According to r2SCAN+rVV10, a neutral Sn atom on Si's site in clean Si(001)-2×1, strained by +3.0% in its plane (2.51 nm² cell) (remark: this method missed its lab check) has a segregation energy from the ninth atomic layer to the sixth atomic layer (negative if favourable) of -0.02 eV.
At the r2SCAN meta-GGA level, a Ga atom (bonded to 4 O; 2.66 Å from the defect) at an O vacancy holding one H (charge -1; as H on metal; the missing O was bonded to 3 Ga; nearest metals Ga at 2.0 Å, Ga at 2.0 Å, Ga at 2.6 Å, Ga at 2.7 Å and Ga at 3.0 Å) in amorphous Ga2O3 (remark: not checked against measurements; a learned potential made the glass; metals trap two of the electrons; without the cell's charged background, about 0.2 eV higher per unit of positive charge; with the core hole its sign may differ) shows an initial-state Ga 1s binding-energy shift (relative to its element's mean in the defect-free film) of 0.07 eV and an initial-state Ga 1s binding-energy shift (relative to the same atom without the defect) of -0.15 eV.
According to HSE06 ΔSCF on r2SCAN+rVV10 geometries, a surface O atom (bonded to Si, and to Sb of the adsorbate; 0.4 Å below the adsorbate-free surface's top heavy atom; one of 2 alike) beside the adsorbed product of the step O-H* + O-SbCl2* → (O)2SbCl* + HCl (earlier: SbCl3 binds at O-H and loses Cl as HCl) on amorphous SiO2 with 4.1 OH per nm² (coverage 0.69 per nm²) (remark: its lab check passed, but had no case like this; one small patch, and a learned potential made the glass; the surface is metastable, as it has a lower form; the product may have lower forms; less sure, as electrons probably drifted into a level that the hole pulls down) has a core-level O 1s binding energy (from the vacuum level of the adsorbate-free surface, calibrated to one measured line) of 537.40 eV and a core-level O 1s binding-energy shift (relative to the substrate's own line) of -0.77 eV.
According to ωB97M-V//r2SCAN+rVV10, BCl3/H:4H-SiC(000-1), with each top-layer C bonded to a single H (coverage 1.02 per nm², intact) (remark: not checked against measurements) has an adsorption energy (negative if bound) of -0.40 eV.
According to r2SCAN meta-GGA, Mn substituting for Ni at the coincidence interface of Si-terminated NiSi2(111) with Ti-terminated TiN(111) (one solute atom per 0.88 nm², matched at 7:12 surface cells, rotated by 10.9°, TiN strained by -2.8% and -2.8%) (remark: not checked against measurements; an idealized interface, with no sites tried inside the TiN; the conductor would break within itself first) has a free-surface segregation energy from a substitutional site in bulk NiSi2 (negative if bound) (solute on the TiN fracture surface) of 3.01 eV.
At the r2SCAN+rVV10 level, an isolated slab with 5 metal-atom layers built from bulk P21/c Hf0.5Zr0.5O2 in the (-111) orientation (Hf and Zr in alternate planes, with 5 H2O taken up on each face per 44 Å² cell) (remark: not checked against measurements; some molecules are loosely bound and turn easily; sensitive to the arrangement of H) shows a magnitude of the difference between its faces' vacuum levels of 0.19 eV and a change in ionisation energy from the bare film (from the bulk band edge, mean of both faces) of -1.46 eV.
At the binary-encounter-Bethe (BEB) theory on Hartree-Fock orbitals with an ωB97M-V threshold level, gaseous YH(OiPr)2 (name: hydridodiisopropoxoyttrium) (remark: not checked against measurements) shows an electron-impact ionization rate coefficient (Maxwellian electrons, kT = 2 eV) of 5.7e-16 m³/s, an electron-impact ionization rate coefficient (Maxwellian electrons, kT = 3 eV) of 4.4e-15 m³/s, an electron-impact ionization rate coefficient (Maxwellian electrons, kT = 5 eV) of 2.9e-14 m³/s and an electron-impact ionization rate coefficient (Maxwellian electrons, kT = 10 eV) of 1.5e-13 m³/s.
According to r2SCAN molecular dynamics, one impact of a neutral 50 eV Ar atom on hydroxylated monoclinic HfO2(-111), with 2.3 terminal OH, 2.3 bridging OH and 2.3 H2O per nm² (incident along the normal, on a line that passes 1.16 Å from H 0.2 Å above the top and 1.18 Å from O 0.3 Å below the top, slab at 0 K, depths below the host's highest atom, negative above it) (remark: the total energy wasn't well conserved; one trajectory, not a mean) has a kinetic energy of the slab (at 28 fs) of 10.53 eV, a kinetic energy of the slab (at 34.3 fs) of 8.88 eV, a kinetic energy of the slab (at 43.5 fs) of 17.15 eV, a kinetic energy of the slab (at 68.4 fs) of 19.18 eV, a kinetic energy of the slab (at 108.6 fs) of 12.50 eV and a kinetic energy of the slab (at 137.6 fs) of 16.68 eV.
According to ωB97X-D3(BJ), gaseous MoO(NH2NH)Cl2 has a dipole moment of 6.38 D.
According to RPBE, bulk diffusion of W in Mo (remark: the same calculation in r2SCAN missed its lab check) has an activation energy including any defect formation of 4.21 eV.
At the RPBE on r2SCAN geometries level, Be impurity in TiAl3 intermetallic [I4/mmm, no. 139] (rich limits set by the pure elements or spontaneous vacancies, ignoring other compounds) (remark: the same calculation in r2SCAN missed its lab check; this route is in doubt) shows an equilibrium activation energy of diffusion by Al vacancies, from its most stable site (Ti-rich) of 2.78 eV and an equilibrium activation energy of diffusion by Al vacancies, from its most stable site (Al-rich) of 3.29 eV.
According to RPBE on rescaled r2SCAN geometries, an isolated 2.84 nm thick (10-10) slab of Ni2Al3 intermetallic [P-3m1, no. 164] (25 atomic layers, both faces Al-terminated, 300 K, current along [1-210]) (remark: not checked against measurements) has a ballistic conductance per width (Fermi level shifted by -0.2 eV) of 20.2 G₀/nm, a ballistic conductance per width (Fermi level shifted by -0.1 eV) of 18.8 G₀/nm, a ballistic conductance per width (Fermi level shifted by +0.1 eV) of 19.8 G₀/nm and a ballistic conductance per width (Fermi level shifted by +0.2 eV) of 20.6 G₀/nm.